Computed values

At the PBE+rVV10L level, Ge₈Mo₂TiW (Pm, #6) (remark: doubtful: it includes the strain energy of another functional's geometry) shows an energy relative to the composition-weighted average of TiMo₃Ge₈ and TiW₃Ge₈ in their Pm forms of -0.462 meV/atom.